First-principles data

hexagonal pentatitanium trisilicide [P6_3/mcm], Cr dissolved, rich limits from the elemental reference phases or the onset of spontaneous vacancy formation, neglecting secondary compound phases by PBEsol on r2SCAN geometries (remark: the same calculation in r2SCAN missed its lab check) => equilibrium Ea for Ti-vacancy-assisted diffusion from the ground-state site, Ti-rich 6.06 eV, equilibrium activation energy Q for diffusion via Ti vacancies in the Si-rich limit, measured from its lowest-energy site 4.72 eV